Simulation summary

- CoCu2 (001) surface (P2/m), 12.3 Å thick: HSEsol electronic density of states near the Fermi level (within about 0.2 eV) 0.278 states/eV per atom, spin polarization around the Fermi energy -24.84 %, maximum spin magnetic moment on a single atom 2.178 μB
- CrIrGa2 (Fm-3m), Ga-site Ge (Ge_Ga), 1 out of 16: DFT-PBEsol electronic density of states near the Fermi level (within about 0.4 eV) 0.724 states/eV per atom, spin polarization around the Fermi energy -33.09 %, net magnetic moment of the simulation cell (spin only) 22.74 μB, maximum spin magnetic moment on a single atom 2.775 μB
- RuIr2Co (Cm): DFT-HSE06 computed band gap Eg 0.00 eV
- CuBSSe (I212121), neutral antisite S on the B sublattice (S_B), pure-element reservoirs, 32-atom supercell: r2SCAN+D4 E_f 3.37 eV
- Au3Ag3Al2 (P-62m): PET-OMat-S (machine-learned potential) VRH shear modulus G 30.62 GPa, VRH Young's modulus 83.97 GPa, C11 144.9 GPa, C12 83.77 GPa, C13 94.03 GPa, C33 143.5 GPa
- TaAsO5 (100) surface (P4/n), 16.6 Å thick: r2SCAN+D3(BJ) surface energy per unit area 1.44 J m-2
- Ag9ZnIn2 (P4/mmm), neutral antisite In on the Ag sublattice (In_Ag) (site 3 of 4), pure-element reservoirs, 24-atom supercell: PET-OMat-S (machine-learned potential) E_f 0.40 eV
- BaBr2F8 (I-4), F-site S (S_F) (site 2 of 4), 1 out of 32: DFT-HSE06 computed energy separation between the highest filled and lowest empty states 2.530 eV, net magnetic moment of the simulation cell (spin only) 1 μB, maximum spin magnetic moment on a single atom 0.498 μB
- Ni3Sn4 (0001) surface (R-3m), 8.7 Å thick: DFT-r2SCAN electronic density of states near the Fermi level (within about 0.2 eV) 0.581 states/eV per atom
- LaYPdCu (F-43m): PET-OMat-S (machine-learned potential) K0 70 GPa
- ZrTiCu (P4/nmm): r2SCAN+rVV10 electronic density of states near the Fermi level (within about 0.2 eV) 0.614 states/eV per atom
- SrPt4As6 (C2/c), Sn substituting for As (site 2 of 3), 1 in 24: DFT-HSE06 computed width of the largest electronic gap close to EF 0.200 eV, computed energy separation between the highest filled and lowest empty states 0.000 eV